protactinium diphosphide (PaP2) (space group P4/nmm), W at the Pa position (WPa), 1 in 8
functional: r2SCAN meta-GGA
substitution energy: 4.11 eV

Sr2MgAu3Ga4 (space group P-4m2), neutral Au vacancy (5-fold site), 30-atom cell
functional: HISS
density of states within about 0.4 eV of the Fermi level: 0.383 states/eV per atom